Simulation summary

| Formula | Case | Method | Remark | Centroid of the second-lowest minority-spin V d band in the conduction band, measured from the valence band maximum [eV] | Bottom of the second-lowest minority-channel V d state in the conduction band, referenced to the valence band top [eV] | Second-lowest minority-spin V-d level in the conduction band, top edge vs. VBM [eV] | Occupied fraction of the second-lowest minority-spin V d-like level in the CB [%] | on-site V weight of the 2nd-lowest minority-spin V d state in the CB [%] |
|---|---|---|---|---|---|---|---|---|
| beta-Ga2O3 (C2/m) containing 1.6×10²¹ vanadium atoms per cubic centimeter in place of 4.17% of its gallium atoms | ordered array of neutral impurities, 6 nearest-neighbor O, pure host's r2SCAN lattice, local symmetry C_s, spin-orbit coupling neglected | HSE06 on r2SCAN geometries | not checked against measurements | 7.15 | 6.96 | 7.37 | 0.0 | 69 |